VTiSi4 (space group P2/c, No. 13)
functional: DFT (LDA)
shortest interatomic distance d_min: 2.438 angstrom

Nb5Se2S2 (space group C2/m, No. 12)
functional: DFT (PBEsol)
shortest interatomic distance d_min: 2.458 angstrom

GaAlAg2As2I2 (space group C2, No. 5)
functional: DFT (PBEsol)
shortest interatomic distance d_min: 2.363 angstrom

MoP2 (space group C2/m, No. 12)
functional: DFT (PBEsol)
shortest interatomic distance d_min: 2.196 angstrom

WNbSi4 (space group C2/m, No. 12)
functional: DFT (PBE)
shortest interatomic distance d_min: 2.648 angstrom

Sn2AuSb2 (space group C2/c, No. 15)
functional: DFT (PBEsol)
shortest interatomic distance d_min: 2.842 angstrom

In5Ag2 (space group C2/m, No. 12)
functional: DFT (PBEsol)
shortest interatomic distance d_min: 2.999 angstrom

Pd7Se2 (space group P21/c)
functional: DFT (PBEsol)
shortest interatomic distance d_min: 2.436 angstrom

Al2GaInN4 (space group Cm, No. 8)
functional: DFT (PBEsol)
shortest interatomic distance d_min: 1.872 angstrom

VMoNi4 (space group C2/m)
functional: DFT (PBE)
shortest interatomic distance d_min: 2.503 angstrom

TiTa2W3 (space group P2/m)
functional: DFT (PBE)
shortest interatomic distance d_min: 2.735 angstrom

TaAs2 (space group C2/m)
functional: DFT (r2SCAN)
shortest interatomic distance d_min: 2.434 angstrom

Cu6Ni (space group C2/m, No. 12)
functional: DFT (r2SCAN)
shortest interatomic distance d_min: 2.494 angstrom

monoclinic Ga2O3
functional: DFT (LDA)
shortest interatomic distance d_min: 1.824 angstrom

MgSiO3 (space group C2/m, No. 12)
functional: DFT (PBEsol)
shortest interatomic distance d_min: 1.599 angstrom

Rh3Te4 (space group C2/m, No. 12)
functional: DFT (PBEsol)
shortest interatomic distance d_min: 2.603 angstrom

GaYO3 (space group C2/m, No. 12)
functional: DFT (PBEsol)
shortest interatomic distance d_min: 1.819 angstrom

BeZnSTe (space group Cm)
functional: DFT (PBEsol)
shortest interatomic distance d_min: 2.114 angstrom

SnCu2S3 (space group Cc, No. 9)
functional: DFT (PBEsol)
shortest interatomic distance d_min: 2.264 angstrom

CoNiB2 (space group P21/m, No. 11)
functional: DFT (r2SCAN)
shortest interatomic distance d_min: 1.807 angstrom

TaMo3N4 (space group C2/m)
functional: DFT (PBEsol)
shortest interatomic distance d_min: 2.152 angstrom

Bi2Sb2Se3Te3 (space group Cm)
functional: DFT (PBE)
shortest interatomic distance d_min: 2.703 angstrom

CuAgS2 (space group P21/c, No. 14)
functional: DFT (PBE)
shortest interatomic distance d_min: 2.267 angstrom

In2Ni3Sb2 (space group Cm, No. 8)
functional: DFT (PBE)
shortest interatomic distance d_min: 2.515 angstrom